Simulation summary

| compound | space group | case | experiment | functional | remark | electron affinity [eV] |
|---|---|---|---|---|---|---|
| Lu2O3(0001) | P-3m1 | t_film = 11.3 Å | Lu2O3 (Ia-3): electron affinity 2 eV | HSE06@PBE | - | 2.18 |
| B4 ZnO(10-10) | - | t_film = 8.4 Å | electron affinity 4.6 eV (single crystal, (10-10) face, sputtered and annealed, extrapolated to time zero after annealing, ARUPS) | PBE+D3+U | - | 4.54 |
| CsPbBr3(100) | I4/mcm | t_film = 7.9 Å | - | DFT (LDA) | - | 3.70 |
| InSb | - | (110) film, about 12 Å thick, with As for the outermost Sb | - | DFT-PBEsol | - | 4.20 |
| Ga6TeS2Se3 | - | 2D slab | - | DFT-PBEsol | - | 3.56 |
| PtS2 | P-3m1 | 2D slab, 3 ML | - | r2SCAN+rVV10 | - | 4.95 |
| ferroelectric LiNbO3(11-20) | - | t_film = 7.8 Å | LiNbO3 (R3c): electron affinity 1.5 eV | DFT (r2SCAN) | - | 4.13 |
| Sb6SSe4Te4 | Cm | 2D slab, 2 ML | - | r2SCAN+D3(BJ) | doubtful | 4.79 |